[ωB97M-V//r2SCAN+rVV10] hydroxylated monoclinic HfO2 (-111) with terminal OH, bridging OH and H2O densities of 2.3, 2.3 and 2.3 nm⁻² respectively, reaction O-H* + SiH3(NiPr2) → O-SiH3* + HNiPr2 (first ligand exchange), 1.31 nm² cell (remark: r2SCAN+rVV10 missed its lab check on barriers; a higher saddle may lie on the way; the by-product is still bonded; the path ends above the lowest product, and the step's own rise may be far lower): overall barrier (largest rise from any state to a later one, desorption included) = 1.01 eV
[HSE06] near-interfacial C_i defect in the Al2O3-on-4H-SiC(0001) structure, 2.8 Å into the amorphous Al2O3 from interface 1, the Si face, (0001), of 4H-SiC against Al2O3, bonded to 1 Al + 2 O at charge +2, bonded to 2 Al + 1 H + 1 O at charge -2 (remark: one site in one model; its rebonding leaves an atom further out short of a bond; the defect moves or rebonds away from this site; its depth differs with its charge; this method missed its lab check): transition level above valence band of 4H-SiC (+2/0) = 1.03 eV, transition level below conduction band of 4H-SiC (+2/0) = 2.11 eV, transition level above valence band of amorphous Al2O3 (+2/0) = 2.90 eV, transition level below conduction band of amorphous Al2O3 (+2/0) = 2.54 eV
[r2SCAN] a-InGaZnO (In:Ga:Zn = 4:1:1), O atom (neighbours Zn at 1.94 Å (which has 3 O), In at 2.14 Å (6 O), In at 2.14 Å (6 O); 2.99 Å from the defect) at an O vacancy with one H 2.9 Å away (charge -1; as H on metal; the missing O was bonded to 3 In and 1 Zn; the metals nearest to the vacant site are In at 1.9 Å, In at 2.1 Å, Zn at 2.2 Å, In at 2.2 Å and In at 3.6 Å) (remark: not checked against measurements; a learned potential made the glass; it may ionize in a larger cell; metals trap two of the electrons, and in HSE06 such forms are almost never as stable as charge +1; without the cell's charged background, about 0.2 eV higher per unit of positive charge; with the core hole its sign may differ): initial-state O 1s binding-energy shift (relative to its element's mean in the defect-free film) = -0.57 eV, initial-state O 1s binding-energy shift (relative to the same atom without the defect) = -0.99 eV
[transition-state theory on ωB97M-V//r2SCAN+rVV10] bare GaAs(110) surface, reaction NH3(g) → NH2* + H* (dissociative adsorption; NH2 goes to the Ga atom and H to the As atom) at two bonded surface atoms (bare Ga and bare As), 1.35 nm² cell (remark: r2SCAN+rVV10 missed its lab check on barriers): log10 of the rate of crossing the barrier in s⁻¹ (from the gas at 1 Torr, per free site, 400 °C) = -4.5, log10 of the rate of crossing the barrier in s⁻¹ (from the gas at 1 Torr, per free site, 550 °C) = -3.2, log10 of the rate of crossing the barrier in s⁻¹ (from the gas at 1 Torr, per free site, 700 °C) = -2.3, log10 of the rate constant of crossing the barrier in s⁻¹ (from the adsorbed state, 400 °C) = -3.0, log10 of the rate constant of crossing the barrier in s⁻¹ (from the adsorbed state, 550 °C) = -0.1, log10 of the rate constant of crossing the barrier in s⁻¹ (from the adsorbed state, 700 °C) = 2.0
[PBEsol ΔSCF on r2SCAN+rVV10 geometries] Ge(100)-(2×1), with one H on each dimer atom, surface Ge atom (bonded to H and 2 Ge, and to N of the adsorbate; level with the adsorbate-free surface's top heavy atom) beside reacted NF3 (split into F2N (on Ge) and F (on Ge)), coverage 0.78 per nm² (remark: a 3p hole stands in for the 3d one; other products may be lower): core-level Ge 3d5/2 binding energy (from the vacuum level of the adsorbate-free surface, calibrated to one measured line) = 34.12 eV, core-level Ge 3d5/2 binding-energy shift (relative to the substrate's own line) = 0.41 eV
[r2SCAN] a-InGaZnO (In:Ga:Zn = 1:4:1), O atom (bonded to 3 Ga at 1.85 to 1.94 Å), defect-free, quenched sample 5 (remark: such values missed their lab check; a learned potential made the glass): quadrupole coupling C_Q of ¹⁷O = 4.06 MHz, field-gradient asymmetry η = 0.40
[r2SCAN] polar Pca2₁ ZrO2 with cation-site Y and anion-site Cl fractions of 3.12% and 1.56% respectively, stress-free, one quasi-random Zr31YO63Cl cell, single domain, axis 1 the long one and 3 along the polarization as counted from fluorite (remark: not checked against measurements): elastic constant C44 = 83 GPa, elastic constant C55 = 80 GPa, elastic constant C66 = 115 GPa
[ωB97X-D3(BJ)] gas-phase product complex Zr(N(CH3)2)3(SiH3)·HN(CH3)2 from the silylation Zr(N(CH3)2)4 + SiH4, singlet: Zr-N distance (bond that the reaction breaks) = 2.50 Å, Zr-N Mayer bond order (bond that the reaction breaks) = 0.27, H-Si distance (bond that the reaction breaks) = 3.14 Å, H-Si Mayer bond order (bond that the reaction breaks) = 0.00, Zr-Si distance (bond that the reaction forms) = 2.76 Å, Zr-Si Mayer bond order (bond that the reaction forms) = 0.86
[PBEsol on r2SCAN geometries] additional lithium atom in the amorphous TiSi2O6 matrix, Fermi level at mid-gap (remark: not checked against measurements; a learned potential made the glass): most stable charge state = 1 e
[DD-RSH-CAM + a hydrogenic model with r2SCAN's band mass] ordered Mg0.5Zn0.5O in Pmc21, no. 26, Zn-site Y, an ordered alloy (remark: the host's gap may be too wide; this method missed its lab check): transition level above valence band (+1/0) = 5.65 eV, transition level below conduction band (+1/0) = 0.08 eV
[LDA on r2SCAN+rVV10 geometries] a shorted capacitor of wurtzite Ga0.67Sc0.33N (0001) between Au(111) electrodes, 8 cation planes thick, ordered alloy with zigzag chains of the rarer cation, fcc Au strained to fit the film, abrupt single-domain model (remark: not checked against measurements): out-of-plane electric field in the film (negative if it opposes the polarization) = -2.8 MV/cm
[PBEsol] S diffusion along the Σ27 (115)[1-10] symmetric tilt grain boundary in fcc Cu (remark: the same calculation in r2SCAN missed its lab check): segregation energy from its most stable site in bulk Cu (negative if bound) = -0.33 eV
[ωB97X-D3(BJ)] transition state of the gas-phase protolysis Rh(CH2CHCHCH2)Cp + CH3OH → Rh(CH2CHCHCH2)(CH3O) + CpH, singlet path: magnitude of the imaginary frequency = 1117 cm-1, total Hirshfeld charge on the first reactant's atoms = 0.09 e
[HSE06] cubic Sc2O3 in Ia-3, Be on Sc's site, on the 24d site with 6 O neighbours at a mean 2.12 Å, with the pure elements as reservoirs (remark: a hybrid suits this metal reservoir poorly; not checked against measurements): formation energy with Fermi level in mid gap = 5.07 eV, most stable charge with Fermi level in mid gap = -1 e, formation energy with Fermi level at valence band top (charge +3) = 3.21 eV, formation energy with Fermi level at valence band top (charge +1) = 5.04 eV, formation energy with Fermi level at valence band top (charge -1) = 7.93 eV
[r2SCAN] wurtzite GaN in P63mc, Cd on Ga's site next to Sn on Ga's site, charge 0, atom: Cd with 4 N at 2.16 to 2.21 Å, part of the defect: Bader charge of Cd (ground state) = 0.98 e
[rev-vdW-DF2] bond cleavage in Ti(CH3)Cl3* giving Ti(CH3)Cl2* + Cl* on Si-terminated C54-TiSi2(111) after preadsorption of 17.6 Ti atoms nm⁻², 1.36 nm² cell (remark: this method missed its lab check on clean surfaces' barriers; the program warned about an electronic state; it may split as it lands): activation barrier from the adsorbed reactant = 0.21 eV